Simulation summary

According to r2SCAN, Be substituting for Si in Co2AlSi2 in P-3m1 (8.33% Be) has an electronic DOS in a window of about ±0.4 eV centered on the Fermi energy of 0.415 states/eV per atom.

According to r2SCAN, a Ta-on-Ti substitution (14-fold site) in Ti3Ru in P4/mmm (on 1 of 24 sublattice sites) has a substitution energy E_sub of -0.05 eV.

At the PBEsol level, Hf6C3N2O in C2/m shows a mean atomic volume of 11.9 Å^3/atom.

According to HSE06, TaW2Mo4 (010) in Cm (6.3 Å thick film) has an electronic DOS in a window of about ±0.2 eV centered on the Fermi energy of 0.646 states/eV per atom.

At the AM05 level, Hf4Zr2S3 in P-1 (remark: doubtful: it includes the strain energy of another functional's geometry) shows an enthalpy of mixing ΔH_mix from the P-3m1 end members Zr2S and Hf2S of 2.500 meV per atom.

At the PBEsol+DMFT level, a Ta-on-Nb substitution in YNbN2 in P63/mmc (on 1 of 8 sublattice sites) shows a largest long-lived d-shell local moment in the paramagnetic state of 0.053 μ_B and a largest instantaneous d-shell magnetic moment of 1.582 μ_B.

According to GAM, Sc4SnBi in Imma (remark: doubtful: it includes the strain energy of another functional's geometry) has an enthalpy of formation of -0.31 eV per atom.

At the PBEsol level, CaLa4Te5 (110) in I4/mmm (12.7 Å thick film) shows a surface energy per unit area of 0.46 J/m2.

According to HSE06, I substituting for Te in Cd2Zn2Se3Te in C2 (1 in 4) (remark: doubtful: it includes the strain energy of another functional's geometry) has a substitution energy E_sub of 1.28 eV.

At the r2SCAN level, In4PSb3 in R3m shows a cell length a of 4.523 Å, a c of 44.38 Å, a ρ_calc of 5.420 g/cm3, a mean distance to the closest neighbouring atom of 2.729 Å and a shortest interatomic distance of 2.565 Å.

According to r2SCAN, a (111)-oriented film of VRu3 (ca. 9 Å thick, outermost ruthenium exchanged for nickel) has an electronic DOS in a window of about ±0.2 eV centered on the Fermi energy of 1.090 states/eV per atom.

According to PET-OMAD-S (machine-learned potential), Zr4Ag4Si3Ge5 in I4mm has a K0 of 117 GPa.

According to r2SCAN, Ca2Pd2Ga in C2/c has a mean atomic volume of 21.3 Å^3/atom.

At the MS-PBEl level, Zr3Nb4N7 in Cm shows an electronic DOS in a window of about ±0.4 eV centered on the Fermi energy of 0.286 states/eV per atom.

At the r2SCAN level, the (010) surface of CaPtSi in P21/c (8.6 Å film) shows a surface energy per unit area of 1.14 J/m2.

At the r2SCAN level, P substituting for Ge in GeSi7 in P2/c (1 in 4) shows a cell length a of 7.705 Å, a length of lattice vector b of 5.449 Å, a c of 8.608 Å, an average bond length at the dopant site (4 nearest neighbors) of 2.343 Å and a relative variation of the volume per atom of -1.153 %.

According to r2SCAN+SOC, a Sb-on-Si substitution (5-fold site) in BaPdSi3 in I4mm (on 1 of 15 sublattice sites) (remark: doubtful: it includes the strain energy of another functional's geometry) has a substitution energy E_sub of -0.29 eV.

According to r2SCAN, Re2Pd5Cu in I4/mmm (remark: doubtful) has a net magnetization of 0.73 μB/atom.

At the GW (G0W0 from r2SCAN) level, MgBeSnPbAs4 in I-4 shows a calculated band gap of 0.84 eV.

At the optB88-vdW level, MnIr2Al4 (0001) in R-3m (20.1 Å thick film) shows a net magnetization of 0.44 μB/atom.

According to TPSS, HfVCo2Si2 in Pmn21 (remark: doubtful: it includes the strain energy of another functional's geometry) has an enthalpy of formation of -0.73 eV per atom.

At the LDA level, a sheet of HRhS2 in Pmn21 (2 layers) shows an energy of cleavage of 0.37 J/m2.

According to r2SCAN+SOC, Al4PAsSb2 in P3m1 (remark: doubtful: it includes the strain energy of another functional's geometry) has an enthalpy of formation of -0.40 eV per atom.

At the r2SCAN+D4 level, In2SeS (110) in Pmn21 (11.4 Å thick film) shows an ionization potential of 5.77 eV.

At the EV93 level, Y4Al3Zn3 in Amm2 shows an electronic DOS in a window of about ±0.4 eV centered on the Fermi energy of 0.698 states/eV per atom.

According to PBEsol, NaO2Cl (100) in C2/c (14.5 Å thick film) has an ionization potential of 5.21 eV.

At the HISS level, the (100) surface of Nb8Co in I4/mmm (19.2 Å film) shows a calculated band gap of 0.00 eV.

At the r2SCAN level, a Re-on-As substitution in Ag3AsS4 in Pmn21 (on 1 of 4 sublattice sites) shows a net spin magnetic moment per cell of 2 μ_B.

According to r2SCAN+rVV10, TaMn4Al3 (110) in P4/mmm (6.3 Å thick film) has a max. atomic spin moment ms of 3.856 μ_B.

According to MS-PBEl, a neutral vacancy on the Zr sublattice in ScZr3N in Pm-3m (35-atom cell, chemical potentials of the pure elements) (remark: doubtful: it includes the strain energy of another functional's geometry) has a formation energy E_f of 3.16 eV.

According to HSE06, a neutral vacancy on the As sublattice (next to 2 B and 2 Ga) in InGa4BAs6 in P-4m2 (24-atom cell, chemical potentials of the pure elements) (remark: doubtful: it includes the strain energy of another functional's geometry) has a formation energy E_f of 3.49 eV.

At the HSE06 level, a Ti-on-Eu substitution in EuLaI4 in C2/c (on 1 of 4 sublattice sites) shows a spin polarization around the Fermi energy of 37.26 %, a net spin magnetic moment per cell of 23.67 μ_B and a max. atomic spin moment ms of 6.986 μ_B.